Crystal & Space group & Case & Theory & Remark & ω_max(Γ) [1/cm] \\
\hline
HfOS (hafnium oxysulfide) & P4/nmm & - & r2SCAN & without LO-TO splitting & 602 \\
Zn4Hg3Se7 & I-4m2 & - & PET-OMAD-S (machine-learned potential) & without LO-TO splitting & 222 \\
InGa2BSb4 & R3m & - & r2SCAN & without LO-TO splitting & 526 \\
VSe & P63/mmc & +1% uniaxial strain along [0001] & MACE-MPA-0 (machine-learned potential) & not the ground state; without LO-TO splitting & 203 \\
Co2RuNb & P4/mmm & - & PBEsol & without LO-TO splitting & 239 \\
Pt4CoFeTa2 & Cmmm & - & EAM (force field) & without LO-TO splitting & 222 \\
Zr2Hf2CN & Cmmm & - & PET-OMAD-S (machine-learned potential) & without LO-TO splitting & 628 \\
WAlS4 & Cmmm & - & PBEsol & without LO-TO splitting & 437 \\